r2SCAN+rVV10 predicts that H2S adsorbed on fluorinated β-Ga2O3(010) with 2.9 terminal and 8.7 bridging F per nm² (molecular adsorbate, areal density 0.73 nm⁻²) (remark: the surface is metastable, as it has a lower form) has a d_min(S_ads-Ga_surf) of 2.38 Å, a shortest S-H···F hydrogen bond length, from adsorbate H to acceptor F of 1.65 Å and a largest S-H bond length change upon adsorption of 0.040 Å.